Simulation summary

Within rSCAN, RuNi₂Si₆ (P-3m1, #164) (remark: doubtful: it includes the strain energy of another functional's geometry) is found to have an energy of formation of -0.33 eV/atom.
Within MACE-MPA-0 (machine-learned potential), TiSnO₄ (I-4m2, #119) is found to have an energy of formation of -2.44 eV/atom.
Within optB88-vdW, LiAg₂Al (Fm-3m, #225) is found to have an energy of formation of -0.27 eV/atom.
Sn₂GeSiO₈ (C2, #5) was studied in GGA-PBE, where its energy of formation equals -1.76 eV/atom.